At the PBEsol level, ordered Sn<sub>0.375</sub>Si<sub>0.625</sub> (I-42m) (remark: without LO-TO splitting) shows a top zone-centre optical mode of 450 cm^-1.

At the HISS level, Mg<sub>3</sub>Zr<sub>2</sub> (R-3m) (+3% biaxial strain in the (0001) plane) (remark: without LO-TO splitting) shows a top zone-centre optical mode of 243 cm^-1.

At the PBEsol level, In<sub>6</sub>As<sub>5</sub>Sb (Pmm2) (remark: without LO-TO splitting) shows a top zone-centre optical mode of 221 cm^-1.

According to PET-OMAD-S (machine-learned potential), ordered TaGe<sub>0.5</sub>Si<sub>1.5</sub> (P4/nmm) (remark: without LO-TO splitting) has a top zone-centre optical mode of 328 cm^-1.

At the MACE-MPA-0 (machine-learned potential) level, HfPdZn2 (F-43m) (remark: without LO-TO splitting) shows a top zone-centre optical mode of 168 cm^-1.

At the MACE-MPA-0 (machine-learned potential) level, Ba<sub>2</sub>AsI (R3m) (remark: without LO-TO splitting) shows a top zone-centre optical mode of 126 cm^-1.

At the HSE12s level, TaVRu<sub>2</sub> (P4/mmm) (on the lattice of ZrVRu2) (remark: without LO-TO splitting) shows a top zone-centre optical mode of 240 cm^-1.

According to PET-OMat-S (machine-learned potential), CdSnS<sub>2</sub> (R-3m) (on the lattice of PbSnS2) (remark: without LO-TO splitting) has a top zone-centre optical mode of 193 cm^-1.

At the Stillinger-Weber (force field) level, ordered CdS<sub>0.25</sub>Se<sub>0.5</sub>Te<sub>0.25</sub> (I-42m) (remark: without LO-TO splitting) shows a top zone-centre optical mode of 346 cm^-1.

At the r2SCAN level, InGa<sub>2</sub>BSb<sub>4</sub> (Pm) (remark: without LO-TO splitting) shows a top zone-centre optical mode of 484 cm^-1.

According to PET-MAD-S 1.6 (machine-learned potential), Hg<sub>3</sub>Cd<sub>3</sub>SeTe<sub>5</sub> (P3m1) (remark: without LO-TO splitting) has a top zone-centre optical mode of 176 cm^-1.

At the r2SCAN level, AlNiF<sub>6</sub> (R-3) (on the lattice of CrNiF6) (remark: without LO-TO splitting) shows a top zone-centre optical mode of 634 cm^-1.

At the MACE-MPA-0 (machine-learned potential) level, TiPtAu (P4/nmm) (remark: without LO-TO splitting) shows a top zone-centre optical mode of 223 cm^-1.

At the optPBE-vdW level, ordered In<sub>0.25</sub>Ga<sub>0.75</sub>As<sub>0.75</sub>Sb<sub>0.25</sub> (Pm) (remark: without LO-TO splitting) shows a top zone-centre optical mode of 230 cm^-1.

At the r2SCAN level, TiTaCr<sub>4</sub> (F-43m) (+1% biaxial strain in the (110) plane) (remark: without LO-TO splitting) shows a top zone-centre optical mode of 412 cm^-1.

At the HSE06 level, Heusler MnPd<sub>2</sub>In (-0.75% biaxial strain in the (001) plane) (remark: without LO-TO splitting) shows a top zone-centre optical mode of 183 cm^-1.

According to PBEsol, Be2Si2PSb3 (C2) (remark: without LO-TO splitting) has a top zone-centre optical mode of 571 cm^-1.

According to PBEsol, ZrAgAl<sub>2</sub> (P4/mmm) (remark: without LO-TO splitting) has a top zone-centre optical mode of 314 cm^-1.

At the PET-OMat-S (machine-learned potential) level, ordered Hg<sub>0.75</sub>Zn<sub>0.25</sub>Se (Amm2) (at 2 GPa) (remark: without LO-TO splitting) shows a top zone-centre optical mode of 190 cm^-1.

At the PBEsol level, VAl (Pmma) (remark: without LO-TO splitting) shows a top zone-centre optical mode of 373 cm^-1.

According to r2SCAN+rVV10, As₂STeSe (P2/m) (keeping the Sb₂STeSe lattice) (remark: without LO-TO splitting) has a top zone-centre optical mode of 221 cm^-1.

At the PBEsol level, Ag<sub>6</sub>InSb (P-6m2) (remark: without LO-TO splitting) shows a top zone-centre optical mode of 157 cm^-1.

At the HISS+SOC level, K3Ag2AuF6 (C2/m) (remark: without LO-TO splitting) shows a top zone-centre optical mode of 540 cm^-1.

At the PET-OMat-S (machine-learned potential) level, TaCuGe (P6<sub>3</sub>/mmc) (remark: without LO-TO splitting) shows a top zone-centre optical mode of 249 cm^-1.